DFT results

Q: What does r²SCAN give for an H at an O vacancy site in amorphous In Ge oxide with In and Ge in the atomic ratio 5:1 (mean of the values at the individual sites) (remark: a learned potential made the glass; not checked against measurements)?
A: The H incorporation energy per atom in the vacancy, referenced to H2 gas, charge 0 when empty and +1 when filled, Fermi level at the CBM (negative is favorable) is -0.66 eV and the H incorporation energy per atom in the vacancy, referenced to H2 gas, charge +2 when empty and +1 when filled, Fermi level at the CBM (negative is favorable) is 0.02 eV.